First-principles data

LDA predicts that Te₅Zr (Cmcm, orthorhombic) (-1.5% uniaxial strain along [001]) has a volume per atom of 32 Å^3/atom.

PET-OMAD-S (machine-learned potential) predicts that AlIrRhZn (P4₂/mmc, tetragonal) has a volume per atom of 13 Å^3/atom.

r2SCAN predicts that Ba₅Ga₅Sn (P6̄m2, hexagonal) (-2.4% biaxial strain in the (0001) plane) has a volume per atom of 30 Å^3/atom.

revTPSS predicts that CoIr (Pm3̄m, cubic) (on the lattice of IrAl) has a theoretical energy band gap of 0.0 eV.

MEAM (force field) predicts that CoCu11 (C2/m) (+3% biaxial strain in the (010) plane) has a volume per atom of 12 Å^3/atom.

HSE06 predicts that CrMoPt₆ (P6̄m2, hexagonal) has a theoretical energy band gap of 0.0 eV.

MACE-MPA-0 (machine-learned potential) gives O₈Pd₂PtZn₂ (C2/m, monoclinic) an enthalpy of formation of -0.8 eV per atom.

r2SCAN predicts that HgLi₂S₂Se₂Si (Fmm2, orthorhombic) has an elastic Debye temperature θ_D of 242.2 K.